Mg5CdIr4Ag2 (I4/mmm)
functional: LDA
remark: doubtful: it includes the strain energy of another functional's geometry
energy of mixing from Mg3Ir2Ag and Cd3Ir2Ag in the P4/mmm structure: 12.82 meV/atom